When a surface O atom (bonded to 2 Hf, and to C of the adsorbate; 0.9 Å below the adsorbate-free surface's top heavy atom) beside intact adsorbed CF2 on hydroxylated monoclinic HfO2(-111), with 2.3 terminal OH and 2.3 bridging OH per nm² (coverage 0.76 per nm²) is calculated with r2SCAN+rVV10 (remark: at best metastable, as a reacted form is lower; a bond of the surface opens), the shortest bond length O-Hf is 2.12 Å, the longest bond length O-Hf is 2.26 Å and the bond length O-C (to the adsorbate) is 1.39 Å.